Calculated properties

Compound, Space group, Case, Theory, Remark, Result
As3 Mg2 P1 Sn2, "C2, No. 5", -, r²SCAN with spin–orbit coupling, -, intrinsic S at 600 K -652 μV K⁻¹; intrinsic S at 900 K -407 μV K⁻¹
matlockite-type bismuth oxide iodide, -, -, r²SCAN+rVV10, without LO-TO splitting, highest Γ-point phonon frequency 448 1/cm
Ge1 K1 La1 S4, "P2₁, No. 4", -, r²SCAN+rVV10 and r²SCAN, -, Frohlich constant for electrons 3.29; electron polaron stabilization energy 93 meV; Frohlich coupling strength for holes 3.02; polaron binding energy Ep (holes) 87 meV; effective longitudinal optical phonon frequency 27 meV
Al5 Sb3 Te3, "Pmm2, No. 25", free holes, HSE06 with spin–orbit coupling, -, "S (900 K, doping 1e+18 cm⁻³) 614 μV K⁻¹; S (900 K, doping 1e+19 cm⁻³) 417 μV K⁻¹; S (900 K, doping 1e+20 cm⁻³) 222 μV K⁻¹; S (900 K, doping 1e+21 cm⁻³) 64 μV K⁻¹"
strontium gallate (SrGa₂O₄), "P2₁/c, No. 14", -, r²SCAN, -, Frohlich constant for electrons 2.45; electron polaron stabilization energy 117 meV; polaronic electron mass 0.60 m_0; effective longitudinal optical phonon frequency 46 meV
Cd1 O2 Zn1, "Pna2₁, No. 33", -, r²SCAN, -, frequency of the strongest IR mode 361 1/cm; intensity of the strongest infrared line 648 km/mol; total infrared intensity 2192 km/mol; highest infrared-active longitudinal optical mode frequency 538 1/cm
Bi1 N1 Sr4 Te1, "I4mm, No. 107", -, r²SCAN and r²SCAN+rVV10, -, static dielectric constant 17.5
wolframite indium tantalate, "P2/c, No. 13", -, r²SCAN, -, average linear thermal expansion coefficient at 1000 K 5.7 10⁻⁶/K; average linear thermal expansion coefficient at 1300 K 5.8 10⁻⁶/K
half-Heusler NbIrGe, -, free holes, HSE06 with spin–orbit coupling, -, "S (600 K, doping 1e+18 cm⁻³) 734 μV K⁻¹; S (600 K, doping 1e+19 cm⁻³) 536 μV K⁻¹; S (600 K, doping 1e+20 cm⁻³) 342 μV K⁻¹; S (600 K, doping 1e+21 cm⁻³) 170 μV K⁻¹"
Ge1 O1 Se1, "P2₁/c, No. 14", -, r²SCAN+rVV10, -, constant-volume specific heat capacity at 298 K 0.369 J g⁻¹ K⁻¹
Ca2CoSi2O7, P-421m, -, r²SCAN+U, -, percent change in lattice parameter a per 1% change in volume 0.31; Δc/c (%) per 1% ΔV/V 0.39
Sr2InSbO6, P21/c, -, r²SCAN, -, "rms displacement of Sb along the a axis at 298 K 0.053 angstrom; b-axis RMS displacement of Sb at 298 K 0.053 angstrom; root mean square atomic displacement (Sb, ∥ c, 298 K) 0.052 angstrom; rms displacement of O along the a axis at 298 K 0.087 angstrom; b-axis RMS displacement of O at 298 K 0.092 angstrom; root mean square atomic displacement (O, ∥ c, 298 K) 0.088 angstrom"